First-principles data

| formula | system | theory | remark | result |
|---|---|---|---|---|
| non-crystalline HfO₂ with 6.7 surface OH groups per square nanometer | reaction O-H* + Hf(NEtMe)4 → O-Hf(NEtMe)3* + HNEtMe (Hf(NEtMe)4 = tetrakis(ethylmethylamido)hafnium) at a full inhibitor layer of aniline (bound by aniline + OH* → C6H6N* + H2O; 4.2 per nm²), less one molecule per cell,, A = 1.19 nm², P = 10 Pa | transition-state theory on HSE06-D3(BJ)//r²SCAN+rVV10 | not checked against measurements; a surface atom is drawn up, over an unknown barrier; an unconfirmed saddle; crowded by its periodic images; one patch of a glass that a learned potential made; with estimated vibrations | log10 of the net rate per site in s⁻¹ at 150 °C, for this reaction in the absence of competing ones -8.3; log10 of the net rate per site in s⁻¹ at 250 °C, for this reaction in the absence of competing ones -7.6; log10 of the net rate per site in s⁻¹ at 350 °C, for this reaction in the absence of competing ones -7.1 |
| pristine TiN(100) | reaction MoO2Cl2 → MoO2Cl* + Cl* at a full inhibitor layer of 1,3-diisopropylimidazol-2-ylidene (bound by IiPr → C9H15N2* + ½ H2; 1.7 per nm²), less one molecule per cell,, A = 1.78 nm², P = 10 Pa | transition-state theory on optB88-vdW//r²SCAN+rVV10 | not checked against measurements; its electronic state is in doubt; the product can fall back, so it assumes a further step that takes 1 s; with estimated vibrations | log10 of the net rate per site in s⁻¹ at 250 °C, for this reaction in the absence of competing ones -4.9; log10 of the net rate per site in s⁻¹ at 400 °C, for this reaction in the absence of competing ones -3.6; log10 of the net rate per site in s⁻¹ at 550 °C, for this reaction in the absence of competing ones -2.7 |
| non-crystalline Al₂O₃ with 7.2 surface OH groups per square nanometer | reaction O-H* + AlMe2(OiPr) → O-AlMe2* + iPrOH (AlMe2(OiPr) = isopropoxodimethylaluminium) at a full inhibitor layer of (dimethylamino)trimethylsilane (bound by SiMe3(NMe2) + H* → SiC3H9* + C2H7N; 2.7 per nm²), A = 1.11 nm², P = 10 Pa | transition-state theory on rev-vdW-DF2//r²SCAN+rVV10 | not checked against measurements; one patch of a glass that a learned potential made; the slab has a lower form; the top may be a constrained point on the way into the layer; with estimated vibrations | log10 of the net rate per site in s⁻¹ at 150 °C, for this reaction in the absence of competing ones -4.5; log10 of the net rate per site in s⁻¹ at 250 °C, for this reaction in the absence of competing ones -4.6; log10 of the net rate per site in s⁻¹ at 350 °C, for this reaction in the absence of competing ones -4.6 |
| bare Cu(111) surface | reaction [C3H7O]* + HfCl4 → Cl* + [C3H7O]HfCl3 at a full inhibitor layer of isopropanol (bound by iPrOH → C3H7O* + ½ H2; 3.4 per nm²), A = 1.48 nm², P = 10 Pa | transition-state theory on r²SCAN+rVV10 | not checked against measurements; an upper limit; with estimated vibrations | log10 of the net rate per site in s⁻¹ at 150 °C, for this reaction in the absence of competing ones 4.2; log10 of the net rate per site in s⁻¹ at 250 °C, for this reaction in the absence of competing ones 4.1; log10 of the net rate per site in s⁻¹ at 350 °C, for this reaction in the absence of competing ones 4.1 |